compound  symmetry  theory  E_f [eV atom⁻¹]
AgCu2  P63/mmc  vdW-DF3-opt2  0.12
ScSb3SeTe5  R3m  rVV10  -0.42